* clean Cu(111) vs. methylated amorphous SiO₂ as a proxy for SiOCH, with Si-CH₃ and OH densities of 2.8 and 1.4 nm⁻², initial uptake of (diisopropylamino)silane after the inhibitor butanethiol (100 Pa; a full layer wherever it stays), precursor partial pressure 10 Pa: transition-state theory on r2SCAN+rVV10 (no better than guessing on published processes) (remark: this method missed its lab check on sticking probabilities; first steps on ideal surfaces, not a film's selectivity; one patch of a glass that a learned potential made; the slab may have a lower form; this approach missed its lab check on selectivity; uptake on Cu(111) is rough) log10 of the ratio of the uptake rate on Cu(111) to that on SiOCH at 150 °C -41.2, log10 of the ratio of the uptake rate on Cu(111) to that on SiOCH at 250 °C -33.1